interstitial F at the coincidence interface of Si-terminated NiSi2(111) with Si-terminated 3C-SiC(111), most stable interstitial site that displaces no host atom, one solute atom per 1.13 nm², matched at 9:13 surface cells, rotated by 13.9°, SiC strained by 2.9% and 2.9% / r2SCAN meta-GGA (remark: not checked against measurements; an idealized interface, with no sites tried inside the SiC) / segregation energy from the NiSi2 lattice interior, interstitial reference site (negative = stable segregation): -2.21 eV